compound & symmetry & system & theory & change in volume [%] \\
\hline
BeAg2TiSe4 & I-4 & at a pressure of 3 GPa & r2SCAN & -4.368 \\